{"formula": "Rb2BaTa2O7", "sg": "I4/mmm", "xc": "r²SCAN", "me* [m_0]": 0.48}
{"formula": "tetragonal AgInTe2", "sg": "P-4m2, no. 115", "xc": "r2SCAN+rVV10", "me* [m_0]": 0.06}